1. Nb$_{2}$CSb (R$\bar{3}$m, no. 166), (11$\bar{2}$0) facet, t$_{film}$ = 8.2 Å: BLYP (remark: doubtful: it includes the strain energy of another functional's geometry) surface energy per unit area 1.33 J/m2
2. Cr2Fe5 (I4/mmm), (001) surface, 9.6 Å film: PET-OMat-S (machine-learned potential) surface energy per unit area 2.87 J/m2
3. IrRh$_{3}$ (Pmmm, no. 47), (110) facet, t$_{film}$ = 10.9 Å: r2SCAN surface energy per unit area 2.34 J/m2
4. YScIr (P$\bar{6}$2m, no. 189), (10$\bar{1}$0) facet, t$_{film}$ = 6.1 Å: MACE-MPA-0 (machine-learned potential) surface energy per unit area 1.10 J/m2
5. RbBeI$_{3}$ (C2/m, no. 12), (001) facet, t$_{film}$ = 18.0 Å: LDA (remark: doubtful: it includes the strain energy of another functional's geometry) surface energy per unit area 0.13 J/m2
6. IrCo2Pt (R-3m), (11-20) surface, 13.2 Å film: PBEsol surface energy per unit area 2.67 J/m2
7. Ag7Cu (P4/mmm), (110) surface, 4.0 Å film: PET-OMAD-S (machine-learned potential) surface energy per unit area 1.21 J/m2
8. Zr2Si (P-62m), (10-10) surface, 6.3 Å film: r2SCAN+SOC (remark: doubtful: it includes the strain energy of another functional's geometry) surface energy per unit area 2.13 J/m2
9. Ni$_{4}$AgAl$_{5}$ (P4/mmm, no. 123), (110) facet, t$_{film}$ = 8.1 Å: r2SCAN+rVV10 surface energy per unit area 1.81 J/m2
10. GdVO3 (Pnma), (100) surface, 11.2 Å film: PBEsol (remark: not the ground state) surface energy per unit area 1.38 J/m2
11. NaFe2Sb2 (I4/mmm), (100) surface, 3.5 Å film: SevenNet-l3i5 (machine-learned potential) surface energy per unit area 0.71 J/m2
12. BeCd$_{2}$SeTe$_{2}$ (Imm2, no. 44), (010) facet, t$_{film}$ = 8.5 Å: PBEsol surface energy per unit area 0.33 J/m2
13. TaNb2O6 (P42/mnm), (001) surface, 13.1 Å film: r2SCAN+D3(BJ) surface energy per unit area 1.58 J/m2
14. pyrite PdN$_{2}$, (001) facet, t$_{film}$ = 7.3 Å: r2SCAN (remark: doubtful: the cells may differ in a second way, such as a distortion that only some of them made, so their differences needn't come from the stated change) surface energy per unit area -0.35 J/m2
15. Cs$_{2}$Ge$_{3}$Te$_{5}$ (C2/m, no. 12), (010) facet, t$_{film}$ = 6.5 Å: AM05 (remark: doubtful: it includes the strain energy of another functional's geometry) surface energy per unit area 0.22 J/m2
16. Ag$_{2}$SnSe$_{3}$ (Cmc2$_{1}$, no. 36), (010) facet, t$_{film}$ = 7.3 Å: r2SCAN surface energy per unit area 0.15 J/m2
17. ordered In$_{0.25}$Al$_{0.75}$As$_{0.75}$Sb$_{0.25}$ (P3m1, no. 156), (11$\bar{2}$0) facet, t$_{film}$ = 10.4 Å: HSE06 surface energy per unit area 0.54 J/m2
18. InSn$_{3}$ (P6$_{3}$/mmc, no. 194), (0001) facet, t$_{film}$ = 8.2 Å: r2SCAN surface energy per unit area 0.37 J/m2
19. Cu$_{3}$Sn$_{2}$Bi (P6$_{3}$/mmc, no. 194), (10$\bar{1}$0) facet, t$_{film}$ = 10.9 Å: MACE-MPA-0 (machine-learned potential) surface energy per unit area 0.57 J/m2
20. NbW$_{2}$Mo (Immm, no. 71), (010) facet, t$_{film}$ = 4.5 Å: PBEsol surface energy per unit area 3.16 J/m2
21. Ga$_{4}$NP$_{2}$Sb (P3m1, no. 156), (11$\bar{2}$0) facet, t$_{film}$ = 3.8 Å: MACE-MPA-0 (machine-learned potential) surface energy per unit area 0.23 J/m2
22. NbMoN (P4/nmm, no. 129), (100) facet, t$_{film}$ = 12.3 Å: PET-OMAD-S (machine-learned potential) surface energy per unit area 3.07 J/m2
23. RaFAt (P4/nmm), (101) surface, 8.3 Å film: PBEsol surface energy per unit area 0.35 J/m2
24. ZrAg$_{5}$ (P4/mmm, no. 123), (110) facet, t$_{film}$ = 4.1 Å: PBEsol surface energy per unit area 1.31 J/m2